First-principles data

HISS predicts that the (100) surface of Cu2SiSe3 [Cmc2_1] (11.5-Å-thick slab) (remark: doubtful: it includes the strain energy of another functional's geometry) has an E_surf of 0.18 J m⁻².
HSE06 gives the (100) surface of InAlAsSb [Pmmn] (17.5 Å film) (remark: doubtful: it includes the strain energy of another functional's geometry) an E_surf of 0.30 J m⁻².
GGA-PBEsol gives the (110) surface of RuPdGa2 [Fm-3m] (4.3 Å film) an E_surf of 1.52 J m⁻².
HSE03 gives the (110) surface of IrGe [Pnma] (6.0-Å-thick slab) (remark: doubtful: it includes the strain energy of another functional's geometry) an E_surf of 1.81 J m⁻².
r²SCAN predicts that the (101) surface of La4YGa5 [P4/mmm] (10.8-Å-thick slab) has an E_surf of 1.19 J m⁻².
MACE-MPA-0 (machine-learned potential) predicts that the (100) surface of WRu3 [I4/mmm] (5.7-Å-thick slab) has an E_surf of 3.03 J m⁻².
HSE06 gives the (010) surface of IrPdSi2 [P21/m] (7.0 Å film) (remark: doubtful: it includes the strain energy of another functional's geometry) an E_surf of 2.04 J m⁻².
GGA-PBEsol predicts that the (11-20) surface of BaCuSb [P6_3/mmc] (9.1-Å-thick slab) has an E_surf of 0.73 J m⁻².
PBEsol+U predicts that the (001) surface of ZnAs2 [P4_32_12] (19.3-Å-thick slab) (remark: doubtful: it includes the strain energy of another functional's geometry) has an E_surf of 0.41 J m⁻².
GGA-PBEsol gives the (11-20) surface of Ta4CN3 [P-6m2] (5.9-Å-thick slab) an E_surf of 3.29 J m⁻².
r²SCAN+rVV10 predicts that the (100) surface of NiS2 [Pnnm] (18.1 Å film) has an E_surf of 0.86 J m⁻².
r²SCAN predicts that the (110) surface of NaCaP [F-43m] (9.5 Å film) has an E_surf of 0.67 J m⁻².
r²SCAN+SOC predicts that the (11-20) surface of NbW2AlN4 [P3m1] (7.5-Å-thick slab) (remark: doubtful: it includes the strain energy of another functional's geometry) has an E_surf of 1.41 J m⁻².
HISS predicts that the (001) surface of MgAu6Zn5 [Immm] (6.6-Å-thick slab) (remark: doubtful: it includes the strain energy of another functional's geometry) has an E_surf of 0.96 J m⁻².
EAM (force field) predicts that the (11-20) surface of Co3AgCu3 [R3m] (5.1 Å film) has an E_surf of 1.68 J m⁻².
r²SCAN+SOC gives the (10-10) surface of SrMgAl4 [P6/mmm] (8.0-Å-thick slab) an E_surf of 1.00 J m⁻².